DFT results

crystal & space group & method & result \\
\hline
ordered TiSn$_{1.5}$Si$_{0.5}$ & Pmma, No. 51 & the Boltzmann equation for a metal (r²SCAN, scaled by Ziman's formula, with PBEsol's spin-orbit correction) & phonon contribution to the resistivity at 77 K from Ziman's formula with the r2SCAN functional and any spin-orbit coupling (SOC) correction 5.11 μΩ cm \\
InAl$_{2}$As$_{3}$ & P3m1, No. 156 & r²SCANh & total (electronic + ionic) dielectric constant 11.0 \\